We ran r²SCAN on an O atom (bonded to 3 Ga and 1 Zn; 3.61 Å from the defect) at an O vacancy holding one H (charge +1; as H on metal; the missing O was bonded to 2 In and 1 Ga; nearest metals Ga at 1.8 Å, In at 2.3 Å, In at 2.4 Å, Ga at 3.3 Å and Zn at 3.4 Å) in amorphous InGaZnO4 of low density (4.75 g/cm³) (remark: such values missed their lab check; a learned potential made the glass) and found that its ¹⁷O quadrupole coupling C_Q (eQV_zz/h) is -1.82 MHz and its quadrupole asymmetry parameter η is 0.77.